monoclinic SrCaLaSbO6 (Pc, monoclinic) / r2SCAN meta-GGA / RI for light linearly polarised in the direction θ = 13° (from z), φ = 0° (from x) 1.938 / refractive index for light polarized along the b axis 1.955 / RI for light linearly polarised in the direction θ = 77° (from z), φ = 180° (from x) 1.964
orthorhombic K2SnO2 (P2_12_12_1, orthorhombic) / r2SCAN meta-GGA (remark: signs depend on the cell's orientation) / second-order nonlinear coefficient d14 -2.11 pm/V
hexagonal MoNiP (P-62m, hexagonal) / r2SCAN meta-GGA / phonon energy at 50% accumulation of the 77 K electrical resistivity 19 meV
monoclinic Tb3ONSe2 (C2/m, monoclinic), at 300 K / r2SCAN meta-GGA / median free path ℓ of the phonons that carry heat 30 nm / median speed of heat-carrying phonons 2.1 km/s / median relaxation time of heat-carrying phonons 14 ps